Crystal & Space group & Method & Remark & HgVO$_3$–CdVO$_3$ mixing energy (P-1 endmembers as reference) [meV per atom] \\
\hline
CdHgV2O6 & P1 & rev-vdW-DF2 & doubtful: the cell and its end members may not have kept one structure & -35.92 \\